Computed values

r2SCAN predicts that lithium zirconium sulfide (Li4ZrS4) in C2/m has a net magnetization of 0.00 μ_B/atom. r2SCAN+rVV10 gives In5NaSe4S4 in F-43m a ΔHf of -0.74 eV atom⁻¹. r2SCAN predicts that Li2AgPb in F-43m has a net magnetization of 0.00 μ_B/atom. PBE gives rhenium boride (ReB4) in P63/mmc a ΔHf of -0.19 eV atom⁻¹. r2SCAN gives sodium ruthenium oxide (Na5Ru3O10) in C2/m a cell volume per atom of 12.7 Å³ per atom. r2SCAN gives cesium lead tantalum oxide (Cs2PbTa2O7) in R-3m a net magnetization of 0.00 μ_B/atom. r2SCAN predicts that rhenium osmium carbide (Re5OsC2) in P-3m1 has a bulk elastic modulus of 415 GPa. r2SCAN predicts that yttrium copper antimonide (YCuSb2) in P4/nmm (nonmagnetic calculation) has a cell volume per atom of 22.9 Å³ per atom. PBE gives Dy2CaBaSe4S in Cmc21 (remark: 4f moments left out) a net magnetization of 0.00 μ_B/atom. r2SCAN+rVV10 gives radium mercury arsenide (Ra2HgAs2) in Ibam a net magnetization of 0.00 μ_B/atom. r2SCAN+rVV10 predicts that rubidium silver tantalum sulfide (Rb2AgTaS4) in Fddd has a volumetric mass density of 4.21 g/cm³, an energy relative to competing phases of -10 meV per atom and an atomization energy per atom of 4.39 eV atom⁻¹. r2SCAN+rVV10 gives barium arsenide (Ba2As) in P-3m1 a volumetric mass density of 3.66 g/cm³, an energy relative to competing phases of 79 meV per atom, an atomization energy per atom of 3.57 eV atom⁻¹ and a Fermi-level density of states of 0.51 per eV per atom.